DFT results

crystal & space group & functional & transverse elastic wave velocity in the polycrystal [km s⁻¹] & Debye temperature derived from elastic moduli [K] \\
\hline
HfNb3O12Sr4 & P-1 & SevenNet-0 (machine-learned potential) & 3.085 & 431.5 \\
ZrHf5C5N & Cm & PET-MAD-S 1.6 (machine-learned potential) & 3.810 & 539.7 \\
As3Ga4P & P-43m & PBE & 2.989 & 346.6 \\
Al2AsSb & Pmc21 & PET-OMAD-S (machine-learned potential) & 2.745 & 307.8 \\
CsF6HfRb & P3m1 & PET-MAD-S 1.6 (machine-learned potential) & 1.616 & 203.8 \\
Hg4TeS3 & P-43m & PBEsol+D3(BJ) & 1.203 & 135.9 \\
AgCu3O2 & R-3m & r2SCAN & 1.203 & 168.9 \\
Al12MoTaWZr & Pmm2 & EAM (force field) & 1.719 & 225.4 \\
Pd4Te5Se3 & P3m1 & PET-OMAD-S (machine-learned potential) & 1.706 & 203.9 \\
SiCO4 & C2221 & PBE & 4.861 & 719.5 \\
La4OS5 & Cm & PBE & 2.239 & 253.2 \\
Ge2HgMg3Se8 & C2 & PET-OMat-S (machine-learned potential) & 1.820 & 200.5 \\
Ti2TaPd3Si2Ge & Pm & SevenNet-0 (machine-learned potential) & 2.121 & 287.3 \\
GeHf2O8Si & Cmmm & r2SCAN & 4.152 & 627.9 \\
C7Si5 & P1 & GFN1-xTB (tight binding) & 6.129 & 943.0 \\
GaH2O4Y & Pm & MACE-MPA-0 (machine-learned potential) & 3.273 & 505.3 \\
Bi3Pt4Sb5 & R3 & PET-OMat-S (machine-learned potential) & 1.842 & 211.1 \\
H4LiNa3 & Pm-3m & r2SCAN & 4.322 & 608.7 \\
Co2O6SnTi & R3 & PET-OMat-S (machine-learned potential) & 3.235 & 482.9 \\
AsGe2Mg2P3 & C2 & SevenNet-0 (machine-learned potential) & 2.440 & 286.2 \\
Ba4Ru2TaNbO12 & I4/mmm & MACE-MPA-0 (machine-learned potential) & 3.143 & 433.5 \\
H4Li4O10SSe & P1 & MACE-MPA-0 (machine-learned potential) & 2.858 & 418.6 \\
Fe7Ni2W & Amm2 & PET-OMat-S (machine-learned potential) & 2.538 & 372.2 \\
AlGaSe4Zn & I-4 & r2SCAN & 2.416 & 275.8 \\
Al2GaInO6 & Cm & SevenNet-l3i5 (machine-learned potential) & 3.589 & 535.0 \\
Al4As3P & Pm & GFN1-xTB (tight binding) & 2.952 & 353.2 \\
La3NbO14TaY3 & P1 & SevenNet-0 (machine-learned potential) & 3.237 & 439.4 \\
Cd2MgS2Se2Zn & Fmm2 & PET-OMat-S (machine-learned potential) & 2.121 & 240.4 \\
GeO8Si2Sn & C2 & SevenNet-0 (machine-learned potential) & 2.736 & 349.1 \\
Ge2O8SiSn & P-1 & SevenNet-0 (machine-learned potential) & 4.499 & 692.5 \\
CdFeCoSb2P6O24 & R3 & PET-OMat-S (machine-learned potential) & 3.426 & 479.9 \\
As4Cd2GeSi & I-4 & LDA & 2.469 & 285.2 \\